Simulation summary

[r²SCAN] zinc-blende ZnS [F-43m], Si–vacancy pair moving on the Zn sublattice, neutral charge state: migration barrier in all three dimensions = 2.27 eV, energy of the highest saddle point for an impurity jump = 2.27 eV
[r2SCAN on a learned potential's paths] cubic lanthana [Ia-3], O vacancy hopping, ion charge: -2, path: the easiest: activation energy for migration = 0.76 eV
[RPA+ on HSE06's orbitals] rutile titania, Ag_i migration, 2+ charge state, unpaired electrons: 1 (remark: The test that the top is a first-order saddle didn't settle; this method missed its lab check): diffusion barrier along [0 0 1] = 0.41 eV
[HSE] monoclinic zirconium dioxide, Hf–vacancy pair moving on the Zr sublattice, 4- charge state (remark: this method missed its lab check): diffusion barrier along [0 0 1] = 2.98 eV
[HSE] Ga2O3, Cl migration by the vacancy mechanism, β-phase, on O's site, paired with a vacancy of O, charge +3 (remark: The guest and the vacancy have formal charges of one sign, so they may repel, and be kept together only by the definition; this method missed its lab check): diffusion barrier along [0 1 0] = 1.93 eV
[HSE] α-quartz germania, K_i migration, 1+ charge state (remark: this method missed its lab check): diffusion barrier along [0 0 1] = 0.24 eV
[HSE] bixbyite scandia, B_i migration, 3+ charge state (remark: this method missed its lab check): migration energy for three-dimensional diffusion = 2.25 eV
[HSE] GaP, Ta migration by the interstitial mechanism, zinc-blende, charge 0, unpaired electrons: 1 (remark: The search reached its limit of time before it had tried every likely hop, so a lower path is likelier than usual; If the spin changes on the way, to 3 unpaired electrons, the barrier in r2SCAN could be as low as 1.66 eV; If the spin changes on the way, to 3 unpaired electrons, the barrier in HSE06 could be as low as 1.70 eV; In earlier runs, with structures that HSE06 relaxed itself, its barrier was 1.95 eV, so r2SCAN's may not suit this or the later methods): migration energy for three-dimensional diffusion = 2.08 eV
[r2SCAN on a learned potential's paths] skutterudite Os4NdSb12, Nd vacancy hopping, path: the easiest: activation energy for migration = 3.62 eV
[r2SCAN on a learned potential's paths] Y6TeO12 [R-3], Y vacancy hopping, ion charge: 3, path: the easiest: activation energy for migration = 2.83 eV
[r²SCAN] ZnO [P63mc], Pd migration by the interstitial mechanism, wurtzite, charge +1, unpaired electrons: 1: E_m in the (0 0 1) plane = 0.48 eV, upper bound on the 3D migration barrier = 0.58 eV
[RPA+ on r2SCAN's orbitals] monoclinic hafnia, La–vacancy pair moving on the Hf sublattice, 5- charge state (remark: this method missed its lab check): diffusion barrier along [0 0 1] = 3.10 eV
[RPA+ on r2SCAN's orbitals] Si (silicon), W_i migration, 1+ charge state, unpaired electrons: 1 (remark: If the spin changes on the way, to 3 unpaired electrons, the barrier in r2SCAN could be as low as 2.05 eV; If the spin changes on the way, to 3 unpaired electrons, the barrier in HSE06 could be as low as 1.92 eV; r2SCAN's gap at that k-point is only 0.25 eV in one structure, and the RPA is unsure at small gaps): migration energy for three-dimensional diffusion = 2.29 eV
[r2SCAN on a learned potential's paths] Ag2SiO3 (silver metasilicate) [P2_12_12_1], Ag vacancy hopping, ion charge: 1, path: the easiest: activation energy for migration = 0.33 eV
[r²SCAN] zircon-type hafnium orthosilicate [I4_1/amd], Ar_i migration, neutral charge state: migration energy barrier along the [0 0 1] direction = 0.02 eV, upper bound on the 3D migration barrier = 2.84 eV
[HSE] tetragonal stannous oxide [P4/nmm], Zr_i migration, 2+ charge state (remark: In r2SCAN a form with the displaced host atom further from the guest, or the host further rearranged, lies up to 0.6 eV below the lowest compact form; The lowest form's or the saddle's largest moves, in the smaller cell and then in HSE06, add up to over 0.8 Å, so HSE06's value is less sure): E_m in the (0 0 1) plane = 1.92 eV
[r²SCAN] zinc-blende boron nitride [F-43m], In_i migration, 3+ charge state (remark: In r2SCAN a form with the displaced host atom further from the guest, or the host further rearranged, lies up to 0.3 eV below the lowest compact form): migration barrier in all three dimensions = 4.78 eV
[r2SCAN on a learned potential's paths] YRh4B4 [P42/nmc], B migration by the interstitial mechanism, path: the easiest: activation energy for migration = 0.34 eV
[RPA+ on HSE06's orbitals] GaN (gallium(III) nitride), Co_i migration, 1+ charge state, unpaired electrons: 2 (remark: this method missed its lab check): E_m in the (0 0 1) plane = 1.26 eV
[r²SCAN] bixbyite indium(III) oxide [Ia-3], B_i migration, 3+ charge state: migration barrier in all three dimensions = 1.78 eV
[r²SCAN] corundum aluminum oxide [R-3c], Be_i migration, 2+ charge state: migration barrier in all three dimensions = 1.72 eV
[r2SCAN on a learned potential's paths] rutile SnO2 [P42/mnm], O migration by the vacancy mechanism, charge: -2, path: the easiest: activation energy for migration = 1.39 eV
[r²SCAN] Cu (copper), Mo–vacancy pair moving on the Cu sublattice: migration barrier in all three dimensions = 0.82 eV, energy of the highest saddle point for an impurity jump = 0.82 eV, activation energy for diffusion = 1.99 eV, E_f^vac = 1.18 eV, E_b(sol–vac) (attraction positive) = 0.01 eV
[RPA+ on HSE06's orbitals] 3C-silicon carbide, Cr_i migration, 1+ charge state, unpaired electrons: 5 (remark: this method missed its lab check): migration energy for three-dimensional diffusion = 3.02 eV